DFT results

Rh3Fr2S4 [Fmmm, No. 69] / r2SCAN+rVV10 / m*_DOS (electrons) 7.4 mₑ / electron effective density of states (Nc) at 300 K 5e+20 cm^-3 / splitting between the lowest CB and the next like-spin CB 0.16 eV / separation between the spin-up and spin-down conduction band minima 1.16 eV / hole effective mass 2.4 mₑ / DOS effective mass m*_DOS (holes) 2.2 mₑ
CaCu2F8 [I422] / r2SCAN / m*_DOS (electrons) 7.4 mₑ / electron effective density of states (Nc) at 300 K 5e+20 cm^-3 / energy difference between the first and second conduction bands 0.06 eV / hole effective mass 7.2 mₑ / DOS effective mass m*_DOS (holes) 11 mₑ / valence band effective density of states N_v at 300 K 9.7e+20 cm^-3
vanadium dioxide (VO2) [C2/m, No. 12] / r2SCAN+U / m*_DOS (electrons) 1.8 mₑ / electron effective density of states (Nc) at 300 K 6.3e+19 cm^-3 / splitting between the lowest CB and the next like-spin CB 0.30 eV / separation between the spin-up and spin-down conduction band minima 0.72 eV / hole effective mass 1.3 mₑ / DOS effective mass m*_DOS (holes) 1.0 mₑ
Sr2K4SiP4 [Cc, No. 9] / r2SCAN+rVV10 / m*_DOS (electrons) 0.36 mₑ / electron effective density of states (Nc) at 300 K 5.4e+18 cm^-3 / energy difference between the first and second conduction bands 1.01 eV / hole effective mass 3.7 mₑ / DOS effective mass m*_DOS (holes) 3.0 mₑ / valence band effective density of states N_v at 300 K 1.3e+20 cm^-3
SrRbBO3 [P6_3/mmc, No. 194] / r2SCAN / m*_DOS (electrons) 0.51 mₑ / electron effective density of states (Nc) at 300 K 9.3e+18 cm^-3 / energy difference between the first and second conduction bands 1.93 eV / hole effective mass 2.4 mₑ / DOS effective mass m*_DOS (holes) 3.2 mₑ / valence band effective density of states N_v at 300 K 1.4e+20 cm^-3
Pb4TlSb3O13 [R3m, No. 160] / r2SCAN / m*_DOS (electrons) 0.33 mₑ / electron effective density of states (Nc) at 300 K 4.7e+18 cm^-3 / energy difference between the first and second conduction bands 1.01 eV / hole effective mass 8.4 mₑ / DOS effective mass m*_DOS (holes) 17 mₑ / valence band effective density of states N_v at 300 K 1.7e+21 cm^-3
Zn2O10Se2 [P2_1/c, No. 14] / r2SCAN / m*_DOS (electrons) 16 mₑ / electron effective density of states (Nc) at 300 K 1.6e+21 cm^-3 / splitting between the lowest CB and the next like-spin CB 0.00 eV / separation between the spin-up and spin-down conduction band minima 0.32 eV / DOS effective mass m*_DOS (holes) 21 mₑ / valence band effective density of states N_v at 300 K 2.5e+21 cm^-3
ordered Ba0.5Ca0.5Te [C2/m, No. 12] / r2SCAN+rVV10 / m*_DOS (electrons) 0.71 mₑ / electron effective density of states (Nc) at 300 K 1.5e+19 cm^-3 / energy difference between the first and second conduction bands 0.69 eV / hole effective mass 0.63 mₑ / DOS effective mass m*_DOS (holes) 0.71 mₑ / valence band effective density of states N_v at 300 K 1.5e+19 cm^-3
GaInRb2Br6 [Fm-3m, No. 225] / r2SCAN+rVV10 / m*_DOS (electrons) 0.65 mₑ / electron effective density of states (Nc) at 300 K 1.3e+19 cm^-3 / energy difference between the first and second conduction bands 3.54 eV / hole effective mass 0.52 mₑ / DOS effective mass m*_DOS (holes) 3.9 mₑ / valence band effective density of states N_v at 300 K 1.9e+20 cm^-3
ordered Cs2Ga2.5Al0.5 [C2, No. 5] / r2SCAN / m*_DOS (electrons) 0.65 mₑ / electron effective density of states (Nc) at 300 K 1.3e+19 cm^-3 / energy difference between the first and second conduction bands 0.52 eV / hole effective mass 2.4 mₑ / DOS effective mass m*_DOS (holes) 4.8 mₑ / valence band effective density of states N_v at 300 K 2.7e+20 cm^-3
RaAm(CO3)2F [R-3m] / r2SCAN / m*_DOS (electrons) 15 mₑ / electron effective density of states (Nc) at 300 K 1.5e+21 cm^-3 / splitting between the lowest CB and the next like-spin CB 0.00 eV / separation between the spin-up and spin-down conduction band minima 2.57 eV / hole effective mass 13 mₑ / DOS effective mass m*_DOS (holes) 8.4 mₑ
C6H6F4N2O3 [P2_1, No. 4] / r2SCAN+rVV10 / m*_DOS (electrons) 5.0 mₑ / electron effective density of states (Nc) at 300 K 2.8e+20 cm^-3 / energy difference between the first and second conduction bands 0.15 eV / hole effective mass 3.8 mₑ / DOS effective mass m*_DOS (holes) 6.5 mₑ / valence band effective density of states N_v at 300 K 4.2e+20 cm^-3